Crystal & System & Method & Remark & Result \\
\hline
an isolated pair of neutral Sc and Xe atoms & lowest electronic state found, spin-unrestricted & scalar-relativistic CCSD(T) & unlike r2SCAN's & net number of unpaired spins (1 Å apart) 1; net number of unpaired spins (1.2 Å apart) 3 \\
an isolated pair of neutral Sc and Ba atoms & lowest electronic state found, spin-unrestricted & scalar-relativistic r2SCAN & - & net number of unpaired spins (2.2 Å apart) 3; net number of unpaired spins (2.4 Å apart) 3; net number of unpaired spins (2.6 Å apart) 3 \\
pair of neutral Mg and Cd atoms in vacuum & lowest electronic state found, spin-unrestricted & scalar-relativistic LDA & unlike r2SCAN's & net number of unpaired spins (0.45 Å apart) 0.00; net number of unpaired spins (1.5 Å apart) 0.00; net number of unpaired spins (1.6 Å apart) 0.00 \\
pair of neutral Mo and Pd atoms in vacuum & lowest electronic state found, spin-unrestricted & scalar-relativistic LDA & unlike r2SCAN's & net number of unpaired spins (0.5 Å apart) 4; net number of unpaired spins (1.6 Å apart) 2 \\